{"formula": "ErBi2O4Cl", "sg": "P4/mmm", "case": "holes", "xc": "HSE06", "maximum PF/τ at 300 K [×10¹⁰ W/(m K² s)]": 10, "maximum PF/τ at 600 K [×10¹⁰ W/(m K² s)]": 32, "maximum PF/τ at 900 K [×10¹⁰ W/(m K² s)]": 50}
{"formula": "BaCu2SnSeS3", "sg": "P1, no. 1", "case": "valence-band holes", "xc": "HSE06 with spin–orbit coupling", "peak relaxation-time-normalized power factor at 300 K with S at least 100 μV K⁻¹ in absolute value [×10¹⁰ W/(m K² s)]": 8.8}
{"formula": "arsenopyrite-type RuSbTe", "case": "valence-band holes", "xc": "r²SCAN with spin–orbit coupling", "remark": "The undoped crystal's own electrons and holes change the coefficient by 10 μV/K or more up to 10¹⁸ per cm³ at 600 K and up to 10¹⁹ at 900 K, and the second set's often at heavier doping and lower temperature too. Those values hang on the gap, and on giving electrons and holes the same relaxation time. r2SCAN usually makes a gap too narrow. HSE06 gives these bands a gap of 1.05 eV", "peak relaxation-time-normalized power factor at 300 K with S at least 100 μV K⁻¹ in absolute value [×10¹⁰ W/(m K² s)]": 6.7}
{"formula": "AgZn2BO4", "sg": "I-42m, no. 121", "case": "conduction electrons", "xc": "HSE06 with spin–orbit coupling", "maximum PF/τ at 300 K [×10¹⁰ W/(m K² s)]": 2.4, "maximum PF/τ at 600 K [×10¹⁰ W/(m K² s)]": 6.6, "maximum PF/τ at 900 K [×10¹⁰ W/(m K² s)]": 12}
{"formula": "lanthanum copper magnesium selenide LaCuMgSe3", "sg": "P2_1/m, no. 11", "case": "valence-band holes", "xc": "HSE06 with spin–orbit coupling", "maximum PF/τ at 300 K [×10¹⁰ W/(m K² s)]": 7.6, "maximum PF/τ at 600 K [×10¹⁰ W/(m K² s)]": 15, "maximum PF/τ at 900 K [×10¹⁰ W/(m K² s)]": 22}
{"formula": "chalcopyrite CuBS2", "case": "conduction electrons", "xc": "HSE06 with spin–orbit coupling", "maximum PF/τ at 300 K [×10¹⁰ W/(m K² s)]": 9.7, "maximum PF/τ at 600 K [×10¹⁰ W/(m K² s)]": 30, "maximum PF/τ at 900 K [×10¹⁰ W/(m K² s)]": 54}
{"formula": "calcium bismuth oxide CaBiO3", "sg": "R3, no. 146", "case": "valence-band holes", "xc": "r²SCAN with spin–orbit coupling", "remark": "The undoped crystal's own electrons and holes change the coefficient by 10 μV/K or more up to 10¹⁹ per cm³ at 900 K, and the second set's often at heavier doping and lower temperature too. Those values hang on the gap, and on giving electrons and holes the same relaxation time. r2SCAN usually makes a gap too narrow. HSE06 gives these bands a gap of 1.66 eV", "maximum PF/τ at 300 K [×10¹⁰ W/(m K² s)]": 27, "maximum PF/τ at 600 K [×10¹⁰ W/(m K² s)]": 38, "maximum PF/τ at 900 K [×10¹⁰ W/(m K² s)]": 41}
{"formula": "BaP2", "sg": "P21/c", "case": "electrons", "xc": "HSE06 with spin–orbit coupling", "peak relaxation-time-normalized power factor at 300 K with S at least 100 μV K⁻¹ in absolute value [×10¹⁰ W/(m K² s)]": 3.4, "peak relaxation-time-normalized power factor at 600 K with S at least 100 μV K⁻¹ in absolute value [×10¹⁰ W/(m K² s)]": 9.5, "peak relaxation-time-normalized power factor at 900 K with S at least 100 μV K⁻¹ in absolute value [×10¹⁰ W/(m K² s)]": 22}
{"formula": "Ba2PCl", "sg": "R-3m, no. 166", "case": "conduction electrons", "xc": "r²SCAN with spin–orbit coupling", "maximum PF/τ at 300 K [×10¹⁰ W/(m K² s)]": 11, "maximum PF/τ at 600 K [×10¹⁰ W/(m K² s)]": 30, "maximum PF/τ at 900 K [×10¹⁰ W/(m K² s)]": 54}
{"formula": "CdC6O4Cl2·3H2O", "sg": "C2/c", "case": "holes", "xc": "r²SCAN with spin–orbit coupling", "remark": "The undoped crystal's own electrons and holes change the coefficient by 10 μV/K or more up to 10¹⁸ per cm³ at 900 K, and the second set's often at heavier doping and lower temperature too. Those values hang on the gap, and on giving electrons and holes the same relaxation time. r2SCAN usually makes a gap too narrow. HSE06 gives these bands a gap of 2.11 eV; The holes are so heavy that they may hop rather than move in bands, which the calculation assumes", "maximum PF/τ at 300 K [×10¹⁰ W/(m K² s)]": 7.2, "maximum PF/τ at 600 K [×10¹⁰ W/(m K² s)]": 11, "maximum PF/τ at 900 K [×10¹⁰ W/(m K² s)]": 11}
{"formula": "K2SO4", "sg": "Pnma", "case": "electrons", "xc": "r²SCAN with spin–orbit coupling", "maximum PF/τ at 300 K [×10¹⁰ W/(m K² s)]": 3.0, "maximum PF/τ at 600 K [×10¹⁰ W/(m K² s)]": 8.4, "maximum PF/τ at 900 K [×10¹⁰ W/(m K² s)]": 15}
{"formula": "La2SnO5", "sg": "Pbam", "case": "electrons", "xc": "HSE06 with spin–orbit coupling", "peak relaxation-time-normalized power factor at 300 K with S at least 100 μV K⁻¹ in absolute value [×10¹⁰ W/(m K² s)]": 2.7, "peak relaxation-time-normalized power factor at 600 K with S at least 100 μV K⁻¹ in absolute value [×10¹⁰ W/(m K² s)]": 10, "peak relaxation-time-normalized power factor at 900 K with S at least 100 μV K⁻¹ in absolute value [×10¹⁰ W/(m K² s)]": 24}
{"formula": "C12H10Cl2HgN2O4", "sg": "P-1, no. 2", "case": "valence-band holes", "xc": "HSE06 with spin–orbit coupling", "maximum PF/τ at 300 K [×10¹⁰ W/(m K² s)]": 9.3, "maximum PF/τ at 600 K [×10¹⁰ W/(m K² s)]": 12, "maximum PF/τ at 900 K [×10¹⁰ W/(m K² s)]": 13}
{"formula": "Ba3Hf2S7", "sg": "I4/mmm", "case": "holes", "xc": "HSE06 with spin–orbit coupling", "maximum PF/τ at 300 K [×10¹⁰ W/(m K² s)]": 10, "maximum PF/τ at 600 K [×10¹⁰ W/(m K² s)]": 30, "maximum PF/τ at 900 K [×10¹⁰ W/(m K² s)]": 47}
{"formula": "Ba3SiO", "sg": "Pnma, no. 62", "case": "conduction electrons", "xc": "HSE06 with spin–orbit coupling", "peak relaxation-time-normalized power factor at 300 K with S at least 100 μV K⁻¹ in absolute value [×10¹⁰ W/(m K² s)]": 2.8, "peak relaxation-time-normalized power factor at 600 K with S at least 100 μV K⁻¹ in absolute value [×10¹⁰ W/(m K² s)]": 15}
{"formula": "potassium barium chromium oxide K2BaCr2O8", "sg": "R-3m, no. 166", "case": "valence-band holes", "xc": "r²SCAN with spin–orbit coupling", "maximum PF/τ at 300 K [×10¹⁰ W/(m K² s)]": 7.9, "maximum PF/τ at 600 K [×10¹⁰ W/(m K² s)]": 16, "maximum PF/τ at 900 K [×10¹⁰ W/(m K² s)]": 18}
{"formula": "LaInOSe2", "sg": "P4/nmm, no. 129", "case": "valence-band holes", "xc": "HSE06 with spin–orbit coupling", "peak relaxation-time-normalized power factor at 300 K with S at least 100 μV K⁻¹ in absolute value [×10¹⁰ W/(m K² s)]": 3.1, "peak relaxation-time-normalized power factor at 600 K with S at least 100 μV K⁻¹ in absolute value [×10¹⁰ W/(m K² s)]": 14}
{"formula": "NbPtGa", "sg": "F-43m", "case": "electrons", "xc": "HSE06 with spin–orbit coupling", "maximum PF/τ at 300 K [×10¹⁰ W/(m K² s)]": 7.7, "maximum PF/τ at 600 K [×10¹⁰ W/(m K² s)]": 20, "maximum PF/τ at 900 K [×10¹⁰ W/(m K² s)]": 45}
{"formula": "Y(SeO4)F", "sg": "C2/m, no. 12", "case": "valence-band holes", "xc": "HSE06 with spin–orbit coupling", "remark": "The holes are so heavy that they may hop rather than move in bands, which the calculation assumes", "maximum PF/τ at 300 K [×10¹⁰ W/(m K² s)]": 11, "maximum PF/τ at 600 K [×10¹⁰ W/(m K² s)]": 11, "maximum PF/τ at 900 K [×10¹⁰ W/(m K² s)]": 12}
{"formula": "KSr(CO3)F", "sg": "P-6m2, no. 187", "case": "valence-band holes", "xc": "HSE06 with spin–orbit coupling", "maximum PF/τ at 300 K [×10¹⁰ W/(m K² s)]": 12, "maximum PF/τ at 600 K [×10¹⁰ W/(m K² s)]": 21, "maximum PF/τ at 900 K [×10¹⁰ W/(m K² s)]": 26}
{"formula": "CsCl-type BaTe", "case": "conduction electrons", "xc": "r²SCAN with spin–orbit coupling", "remark": "The undoped crystal's own electrons and holes change the coefficient by 10 μV/K or more up to 10¹⁸ per cm³ at 900 K, and the second set's often at heavier doping and lower temperature too. Those values hang on the gap, and on giving electrons and holes the same relaxation time. r2SCAN usually makes a gap too narrow. HSE06 gives these bands a gap of 1.42 eV", "peak relaxation-time-normalized power factor at 300 K with S at least 100 μV K⁻¹ in absolute value [×10¹⁰ W/(m K² s)]": 7.0, "peak relaxation-time-normalized power factor at 600 K with S at least 100 μV K⁻¹ in absolute value [×10¹⁰ W/(m K² s)]": 20, "peak relaxation-time-normalized power factor at 900 K with S at least 100 μV K⁻¹ in absolute value [×10¹⁰ W/(m K² s)]": 50}
{"formula": "BeGeN2", "sg": "Pna2_1, no. 33", "case": "valence-band holes", "xc": "r²SCAN with spin–orbit coupling", "maximum PF/τ at 300 K [×10¹⁰ W/(m K² s)]": 13, "maximum PF/τ at 600 K [×10¹⁰ W/(m K² s)]": 38, "maximum PF/τ at 900 K [×10¹⁰ W/(m K² s)]": 65}
{"formula": "Sr3AlHO4", "sg": "I4/mcm, no. 140", "case": "conduction electrons", "xc": "r²SCAN with spin–orbit coupling", "maximum PF/τ at 300 K [×10¹⁰ W/(m K² s)]": 27, "maximum PF/τ at 600 K [×10¹⁰ W/(m K² s)]": 57, "maximum PF/τ at 900 K [×10¹⁰ W/(m K² s)]": 72}
{"formula": "strontium tin selenide Sr3SnSe4", "sg": "P4/mmm, no. 123", "case": "conduction electrons", "xc": "HSE06 with spin–orbit coupling", "peak relaxation-time-normalized power factor at 900 K with S at least 100 μV K⁻¹ in absolute value [×10¹⁰ W/(m K² s)]": 26}
{"formula": "magnesium zinc tin arsenide MgZnSn2As4", "sg": "I-4, no. 82", "case": "valence-band holes", "xc": "r²SCAN with spin–orbit coupling", "remark": "The undoped crystal's own electrons and holes change the coefficient by 10 μV/K or more up to 10¹⁹ per cm³ at 900 K, and the second set's often at heavier doping and lower temperature too. Those values hang on the gap, and on giving electrons and holes the same relaxation time. r2SCAN usually makes a gap too narrow. HSE06 gives these bands a gap of 0.93 eV", "maximum PF/τ at 300 K [×10¹⁰ W/(m K² s)]": 8.7, "maximum PF/τ at 600 K [×10¹⁰ W/(m K² s)]": 30, "maximum PF/τ at 900 K [×10¹⁰ W/(m K² s)]": 57}
{"formula": "strontium palladium oxide Sr2Pd3O8", "sg": "R-3m, no. 166", "case": "valence-band holes", "xc": "HSE06 with spin–orbit coupling", "maximum PF/τ at 300 K [×10¹⁰ W/(m K² s)]": 7.6, "maximum PF/τ at 600 K [×10¹⁰ W/(m K² s)]": 13, "maximum PF/τ at 900 K [×10¹⁰ W/(m K² s)]": 17}
{"formula": "Hg3Te2S", "sg": "Cmc2_1, no. 36", "case": "conduction electrons", "xc": "r²SCAN with spin–orbit coupling", "remark": "The undoped crystal's own electrons and holes change the coefficient by 10 μV/K or more up to 10¹⁸ per cm³ at 300 K, up to 10¹⁹ at 600 K and up to 10¹⁹ at 900 K, and the second set's often at heavier doping and lower temperature too. Those values hang on the gap, and on giving electrons and holes the same relaxation time. r2SCAN usually makes a gap too narrow", "maximum PF/τ at 300 K [×10¹⁰ W/(m K² s)]": 0.90, "maximum PF/τ at 600 K [×10¹⁰ W/(m K² s)]": 2.4, "maximum PF/τ at 900 K [×10¹⁰ W/(m K² s)]": 4.5}
{"formula": "α-BeCl2", "sg": "Ibam", "case": "holes", "xc": "HSE06 with spin–orbit coupling", "maximum PF/τ at 300 K [×10¹⁰ W/(m K² s)]": 13, "maximum PF/τ at 600 K [×10¹⁰ W/(m K² s)]": 25, "maximum PF/τ at 900 K [×10¹⁰ W/(m K² s)]": 31}
{"formula": "Ba2Ag2TeSF2", "sg": "P4mm", "case": "holes", "xc": "r²SCAN with spin–orbit coupling", "peak relaxation-time-normalized power factor at 600 K with S at least 100 μV K⁻¹ in absolute value [×10¹⁰ W/(m K² s)]": 15}
{"formula": "magnesium zinc sulfide MgZn2S3", "sg": "Imm2, no. 44", "case": "conduction electrons", "xc": "HSE06 with spin–orbit coupling", "maximum PF/τ at 300 K [×10¹⁰ W/(m K² s)]": 1.9, "maximum PF/τ at 600 K [×10¹⁰ W/(m K² s)]": 5.3, "maximum PF/τ at 900 K [×10¹⁰ W/(m K² s)]": 9.6}
{"formula": "LiBaAlF6", "sg": "P21/c", "case": "holes", "xc": "r²SCAN with spin–orbit coupling", "remark": "The holes are so heavy that they may hop rather than move in bands, which the calculation assumes", "maximum PF/τ at 300 K [×10¹⁰ W/(m K² s)]": 3.3, "maximum PF/τ at 600 K [×10¹⁰ W/(m K² s)]": 3.6, "maximum PF/τ at 900 K [×10¹⁰ W/(m K² s)]": 3.7}
{"formula": "lanthanum silver selenide La5AgSe8", "sg": "I-4, no. 82", "case": "valence-band holes", "xc": "HSE06 with spin–orbit coupling", "maximum PF/τ at 300 K [×10¹⁰ W/(m K² s)]": 13, "maximum PF/τ at 600 K [×10¹⁰ W/(m K² s)]": 19, "maximum PF/τ at 900 K [×10¹⁰ W/(m K² s)]": 19}